BN (F-43m), vanadium (V, which isn't a vacancy) on B's site, charge +1, spin 1/2, about D2d symmetry, nucleus: B with 4 N at 1.55 to 1.56 Å, 5.13 Å from the atom with the most spin, mean of 8 alike
functional: HSE06
e²qQ/h for ¹¹B: -0.08 MHz
spin-up minus spin-down electron count in the atom's Voronoi cell: 0.000 electrons